Calculated properties

## (101) surface of α-cristobalite SiO$_{2}$ with a single-silanol density of 4.9 nm⁻², surface O atom (bonded to H and Si, and to Sc of the adsorbate; 0.2 Å above the adsorbate-free surface's top heavy atom) beside intact adsorbed ScCp3, θ = 0.61 nm⁻²
r²SCAN on r²SCAN+rVV10 geometries results
remark: partly dissociated, with a bond stretched by over 18%
Bader effective charge of oxygen in the ground state: -1.50 e
Bader charge on core-ionised O, counting the hole's positive charge: -1.05 e

## monoclinic HfO$_{2}$, Si-Al pair (SiHf–AlHf), charge state -1
DFT (r2SCAN) results
Q_O (Bader, single atom at r = 0.9 Å from the defect centre): -1.55 e
Q_O (Bader, single atom at r = 1.8 Å from the defect centre): -1.50 e
Q_O (Bader, single atom at r = 2.3 Å from the defect centre): -1.44 e
Q_O (Bader, single atom at r = 2.5 Å from the defect centre): -1.49 e
partial charge q from Bader analysis of one O atom 2.6 Å away from the defect center, the lower in signed value of 2 types there: -1.45 e
Bader charge on a single O atom at 2.6 Å from the defect centre, the higher of 2 distinct values there: -1.39 e